DFT results

AgTa3O8 (space group Ibam) by r2SCAN -> density 9.70 g/cm³, energy above competing phases 10 meV/atom, cohesive energy 6.85 eV/atom
Ba2O7Ta2 (space group Cmcm, No. 63) by r2SCAN+rVV10 -> density 7.77 g/cm³, energy above competing phases 20 meV/atom, cohesive energy 7.08 eV/atom
GdI4 (space group C2/m, No. 12) by r2SCAN -> density 3.55 g/cm³, energy above competing phases 38 meV/atom, cohesive energy 3.07 eV/atom
AuGaZr (space group P-6m2, No. 187) by r2SCAN+rVV10 -> density 10.80 g/cm³, energy above competing phases -33 meV/atom, cohesive energy 4.93 eV/atom, states at Fermi level 0.30 per eV per atom
SeSi (space group Cmc21, No. 36) by optB86b-vdW -> density 3.66 g/cm³, energy above competing phases 37 meV/atom
orthorhombic InLaO3 (space group Pnma, No. 62) by r2SCAN -> density 7.12 g/cm³, energy above competing phases -31 meV/atom, cohesive energy 5.77 eV/atom
O3SnTl2 (space group Pnma, No. 62) by r2SCAN -> density 9.10 g/cm³, energy above competing phases -27 meV/atom, cohesive energy 3.95 eV/atom
CaCu2SSiTe3 (space group Cm, No. 8) by r2SCAN+rVV10 -> density 4.92 g/cm³, energy above competing phases 118 meV/atom, cohesive energy 3.81 eV/atom
As3Pb4 (space group R-3m, No. 166) by optB86b-vdW -> density 8.77 g/cm³, energy above competing phases 11 meV/atom, states at Fermi level 0.34 per eV per atom
HfO4Rb4 (space group P-1, No. 2) by r2SCAN -> density 4.73 g/cm³, energy above competing phases -73 meV/atom, cohesive energy 4.53 eV/atom
AgAuZn2 (space group Fm-3m, No. 225) by r2SCAN -> density 11.66 g/cm³, energy above competing phases -5 meV/atom, cohesive energy 2.47 eV/atom, states at Fermi level 0.23 per eV per atom
Ag3KSeTe (space group C2/m, No. 12) by r2SCAN+rVV10 -> density 6.17 g/cm³, energy above competing phases 23 meV/atom, cohesive energy 3.05 eV/atom
P2SrZn2 (space group P-3m1, No. 164) by r2SCAN+rVV10 -> density 4.60 g/cm³, energy above competing phases -99 meV/atom, cohesive energy 3.32 eV/atom
CsHgLaTe3 (space group Cmcm, No. 63) by r2SCAN+rVV10 -> density 6.09 g/cm³, energy above competing phases -32 meV/atom, cohesive energy 3.47 eV/atom
MoScSi (space group P-62m, No. 189) by r2SCAN -> density 5.56 g/cm³, energy above competing phases 148 meV/atom, cohesive energy 5.29 eV/atom, states at Fermi level 0.57 per eV per atom
GdInIr (space group P-62m, No. 189) by r2SCAN -> density 11.93 g/cm³, energy above competing phases -11 meV/atom, cohesive energy 5.28 eV/atom, states at Fermi level 0.65 per eV per atom
Hf6NiGa2 (space group P-62m) by r2SCAN -> density 12.21 g/cm³, energy above competing phases -3 meV/atom, cohesive energy 5.81 eV/atom, states at Fermi level 0.86 per eV per atom
Mn2RuV3 (space group P4/mmm, No. 123) by r2SCAN+rVV10 -> density 7.63 g/cm³, energy above competing phases 20 meV/atom, cohesive energy 4.98 eV/atom, states at Fermi level 0.64 per eV per atom
Cd2GeI6 (space group R-3m, No. 166) by r2SCAN+rVV10 -> density 5.45 g/cm³, energy above competing phases 0 meV/atom, cohesive energy 2.29 eV/atom
GaO6SbSr2 (space group I4/m, No. 87) by r2SCAN+rVV10 -> density 6.36 g/cm³, energy above competing phases -37 meV/atom, cohesive energy 5.23 eV/atom [lab value: density = 6.22 g/cm³ (tetragonal)]
MnBr4 (space group C2/c) by r2SCAN+U+rVV10 -> density 4.54 g/cm³, energy above competing phases 167 meV/atom, states at Fermi level 0.42 per eV per atom
CaO8V2Zr (space group I-4m2, No. 119) by r2SCAN -> density 3.97 g/cm³, energy above competing phases -11 meV/atom, cohesive energy 6.39 eV/atom
Ag2Au3Zn3 (space group Immm, No. 71) by r2SCAN -> density 12.98 g/cm³, energy above competing phases 29 meV/atom, cohesive energy 2.71 eV/atom, states at Fermi level 0.27 per eV per atom
W2CuAl5 (space group P4/mmm) by r2SCAN -> density 8.10 g/cm³, energy above competing phases 30 meV/atom, states at Fermi level 0.09 per eV per atom
Ba3OSi (space group Pnma, No. 62) by r2SCAN -> density 4.90 g/cm³, energy above competing phases -28 meV/atom, cohesive energy 4.13 eV/atom
SrPtGe2 (space group Cmcm) by r2SCAN -> density 8.23 g/cm³, energy above competing phases 66 meV/atom, cohesive energy 4.53 eV/atom, states at Fermi level 0.33 per eV per atom
BiSe2Y (space group R-3m, No. 166) by r2SCAN+rVV10 -> density 6.15 g/cm³, energy above competing phases 175 meV/atom, cohesive energy 4.36 eV/atom, states at Fermi level 0.18 per eV per atom
B4MnW3 (space group Pmm2, No. 25) by r2SCAN -> density 13.55 g/cm³, energy above competing phases 5 meV/atom, cohesive energy 6.89 eV/atom, states at Fermi level 0.30 per eV per atom
AlNaTe2 (space group I4/mcm, No. 140) by r2SCAN -> density 4.30 g/cm³, energy above competing phases 12 meV/atom, cohesive energy 3.13 eV/atom
In2S3 (space group I41/amd) by r2SCAN -> density 4.50 g/cm³, cohesive energy 3.50 eV/atom [lab value: density = 4.61 g/cm³ (β), cohesive energy = 3.45 eV per atom (heats of formation)]
AgInS4Sn (space group Imma, No. 74) by r2SCAN -> density 4.92 g/cm³, energy above competing phases -22 meV/atom, cohesive energy 3.47 eV/atom [lab value: AgInS4Sn (cubic, Fd-3m): density = 4.91 g/cm³]
AgGaTe2 (space group Ibam, No. 72) by r2SCAN+rVV10 -> density 6.34 g/cm³, energy above competing phases 41 meV/atom, cohesive energy 3.06 eV/atom, states at Fermi level 0.02 per eV per atom [lab value: AgGaTe2 (I-42d): cohesive energy = 2.81 eV per atom (mass spectrometry); AgGaTe2 (chalcopyrite, I-42d): density = 6.05 g/cm³ (X-ray)]